[TASK] orthorhombic Sc2Al2B3N7 (space group Imm2, orthorhombic), fixed Ga2Al2B3N7 cell: mean electron mass = 0.49 m_e